Within DFT (r2SCAN), orthorhombic perovskite LaTmO3 is found to have an electronic permittivity of 4.26, a lowest optical vibration at Γ of 77 cm⁻¹ and a highest vibration at Γ, with the longitudinal shift of 633 cm⁻¹.

Within an optimally tuned hybrid (PBE-based), RaAg2GeS4 (I-42m) is found to have a tuned share of exact exchange at short range of 28.8 % and a spread of the Wannier function that it's tuned on of 2.51 Å².

Hf3Al2 (P4_2/mnm) was studied in r2SCAN+rVV10, where its density equals 10.08 g/cm³, its energy above competing phases equals 40 meV/atom, its cohesive energy equals 5.89 eV/atom and its states at Fermi level equals 0.91 per eV per atom. As measured, Hf3Al2 (P42/mnm) has a density of 9.941 g/cm³ (X-ray).

Within r2SCAN+rVV10, ScRe2O6 (P2_1/c) is found to have a volume of 11 Å³ per atom.

Within HSE06+D3, AgCdGaTe3 (I-42d) is found to have a volume of 31 Å³ per atom.

Within r2SCAN+rVV10, Cd3TeS2 (Cmc2_1) is found to have a volume of 28 Å³ per atom.

Nd2Ni2Al (Immm) was studied in DFT (r2SCAN), where its shear modulus equals 29 GPa and its Young's modulus equals 78 GPa.

Within the study of doping limits (r2SCAN, against HSE06's band edges), AgZn2AlTe4 (I-42m) is found to have a n-type doping limit below the conduction-band bottom of 0.78 eV and a p-type doping limit above the valence-band top of 0.24 eV.

LaPr17Dy6O36 (P1) was studied in DFT (r2SCAN), where its volume equals 17 Å³ per atom.

Within r2SCAN+rVV10, the (010) surface of Sb2OF8 (P2/c) is found to have a surface energy of 0.1 J/m².

La4Hf3O12 (R-3) was studied in DFT (r2SCAN), where its energy of formation equals -3.8 eV per atom.

The N interstitial in NiAs-type AlP (P6_3/mmc) was studied in DFT (r2SCAN), where its binding energy of one added N atom equals -0.15 eV, its volume that one added N atom takes up equals 8.9 Å³ and its change of the cell's net moment with one N atom added equals 0.00 μB.

AgTaWO6 (Ima2) was studied in r2SCAN+rVV10, where its volume equals 15 Å³ per atom.

The (1 0 -1) surface of Sc6GeS5 (C2/m) was studied in RPBE, where its adsorption energy of whole N2 in RPBE equals -0.18 eV.

Co4Pt (P2_1/m) was studied in r2SCAN+rVV10, where its density equals 12.32 g/cm³, its energy above competing phases equals 36 meV/atom, its cohesive energy equals 5.27 eV/atom and its states at Fermi level equals 0.71 per eV per atom.

Sc2GeO5 (C2/c) was studied in r2SCAN+rVV10, where its calculated band gap equals 4.9 eV.